Formula  Symmetry  Theory  Result
Sc2NiPt3  Cmmm, No. 65  r2SCAN meta-GGA  average interband dielectric loss factor ε″ over the 800–2500 nm band 26
K3Al4(PO4)2F9  P21/m, No. 11  r2SCAN meta-GGA  mean atoms-in-molecules (AIM) basin volume for K 20.6 Å^3; mean atoms-in-molecules (AIM) basin volume for Al 3.1 Å^3; mean atoms-in-molecules (AIM) basin volume for P 2.7 Å^3; mean atoms-in-molecules (AIM) basin volume for O 15.4 Å^3; mean atoms-in-molecules (AIM) basin volume for F 13.7 Å^3